[PBE0-D3(BJ) on r2SCAN+rVV10 geometries] vitreous Ta3N5, reaction Ta-N + HCl → Ta-Cl + H-N of one molecule with one Ta-N bond, for cleavage of one 1.89 Å bond selected for a low transition-state energy, where the attacked Ta has 5 N neighbors and the departing N has 3 Ta neighbors, with angles of 93° and 172° to the bond at that N (remark: a learned potential made the glass): calculated gamma-point energy gap of the simulation cell before exposure to the molecule = 2.97 eV